Simulation summary

At the PBEsol level, monoclinic CaMgSn2P4O16 (C2/m) shows a mean electron effective mass of 0.59 m_e.
According to r2SCAN+rVV10, monoclinic NaLiMnI2Br2 (C2) (remark: doubtful) has a mean electron effective mass of 4.61 m_e.
According to r²SCAN, CsY2TlSe4 (P-6m2) has a mean electron effective mass of 0.69 m_e.
According to HISS, monoclinic Mg2ZnV2O8 (C2/m) (remark: doubtful) has a mean electron effective mass of 4.09 m_e.
According to N12-SX, a sheet of rhombohedral HfTiSnS6 (R3) (number of layers: 1) has a mean electron effective mass of 0.52 m_e.
At the HSE06 level, tetragonal Cs2SnCl2At2 (I4/mmm) shows a mean electron effective mass of 0.30 m_e.
According to r²SCAN, Cd2SeS (Pmc21) has a mean electron effective mass of 0.12 m_e.
At the AM05 level, Cs2Mg2KTlTe4 (Cm) shows a mean electron effective mass of 0.37 m_e.
At the r²SCAN level, Hf2Pt2AlBi (I-42d) shows a mean electron effective mass of 0.63 m_e.
According to SOGGA, monoclinic Cd2SnBr6 (C2/m) has a mean electron effective mass of 0.56 m_e.
At the r2SCAN+D3(BJ) level, a sheet of trigonal AlPSiS (P3m1) (2-layer) (remark: doubtful: two programs disagree under rVV10) shows a mean electron effective mass of 0.67 m_e.
According to MVS, orthorhombic Y2S2Se (Immm) has a mean electron effective mass of 0.49 m_e.